Calculated properties

HSEsol run on InSiTeS₂, 2D sheet (remark: doubtful: it includes the strain energy of another functional's geometry) finished: alloy formation energy referenced to the corresponding InSiTe₃ and InSiS₃ sheets = 13.32 meV per atom